Calculated properties

- polar orthorhombic (Pca21) Hf₀.₅Zr₀.₅O₂ with Al on 6.25% of the cation sites and compensating vacancies on 1.56% of the O sites, (111) film at 0% biaxial strain, one quasi-random Hf15Zr15Al2O63 cell, uniform polarization reversal with the polar and spacer layers swapping roles: HSE06 on r2SCAN+rVV10 geometries (remark: not checked against measurements; the band's highest image may be no saddle; may be too low, as this method's own top may lie elsewhere; another path to the same state is lower) switching barrier 33.2 meV per formula unit
- a 4-atom Ir cluster on bare β-Si3N4(0001), unreacted with the surface: rev-vdW-DF2 (remark: the same calculation in r2SCAN+rVV10 missed its lab check; its magnetic state differs between methods; the surface is metastable, as it has a lower form) energy of the heaped or upright form less the flat-lying form 0.01 eV